## monoclinic YSc₄InN₆ (#8)
GGA-PBEsol results
remark: without LO-TO splitting
top zone-centre optical mode: 639 cm^-1

## trigonal YGaAlN₃ (#156), with the lattice vectors of ScGaAlN₃
DFT-LDA results
direction-averaged hole mass m_h (harmonic mean): 0.872 m₀

## monoclinic Zn₂SnGeN₄ (#7)
GGA-PBEsol results
lowest zone-center optical phonon frequency (negative if imaginary): 107.7 cm^-1

## mercury dibromide, atomically thin sheet
DFT-LDA results
electron affinity χ: 4.92 eV